DFT results

ZnHg4SSe4 [Imm2] / hybrid DFT (HSE06) / calculated Eg^dir 0.224 eV
AgMgCl3 [R-3, rhombohedral], under biaxial strain of +4.5% in the (0001) plane / DFT (r2SCAN) / calculated Eg^dir 3.731 eV